Calculated properties

Si(111), each top Si atom capped by one H, after adsorption of 10.4 H nm⁻², reaction 1/2 H2(g) → H(surface), 1.15 nm² surface cell by RPBE//r²SCAN+rVV10 (remark: r2SCAN+rVV10 missed its lab check on metals; a rebuilt layer, which a real surface needn't reach) => mean reaction energy (from zero up to this coverage) 0.10 eV, mean reaction energy (from 6.9 per nm² up to this coverage) -0.12 eV
β-Si3N4(0001) with 6.0 NH2 and 6.0 NH per nm², after replacing 4.0 NH2 per nm² by F, reaction NH2(surface) + HF(g) → F(surface) + NH3(g), 1.50 nm² cell by rev-vdW-DF2//r²SCAN+rVV10 (remark: not checked against measurements) => mean reaction energy (from zero up to this coverage) -0.96 eV, mean reaction energy (from 2.0 per nm² up to this coverage) -0.92 eV
N-covered Mo(110) at a coverage of 14.3 N atoms/nm², starting from the clean surface, reaction N(g) → N(surface), 0.84 nm² surface cell by rev-vdW-DF2//r²SCAN+rVV10 (remark: r2SCAN+rVV10 missed its lab check; a rebuilt layer, which a real surface needn't reach) => mean reaction energy (from zero up to this coverage) -6.52 eV
Ge(111), with one H on each top Ge atom, after replacing 2.4 H per nm² by I, reaction H(surface) + 1/2 I2(g) → I(surface) + 1/2 H2(g), 1.25 nm² cell by r²SCAN+rVV10 (remark: this method missed its lab check on metals) => mean reaction energy (from zero up to this coverage) -1.11 eV